Mg2ScNbO6 in R3 / r2SCAN (remark: signs depend on the cell's orientation) / Pockels coefficient (r33) 13.3 pm/V / Pockels coefficient (r51) 2.71 pm/V / Pockels coefficient (r22) -2.10 pm/V / Pockels coefficient (r13) 1.69 pm/V / Pockels coefficient (r11) 1.06 pm/V / Pockels coefficient (r41) 0.24 pm/V
Lu15ScO24 in C2, at 300 K / r2SCAN / lattice thermal conductivity within one 100 nm grain (a) 4.6 W/(m K) / lattice thermal conductivity within one 100 nm grain (b) 4.8 W/(m K) / lattice thermal conductivity within one 100 nm grain (c) 4.8 W/(m K)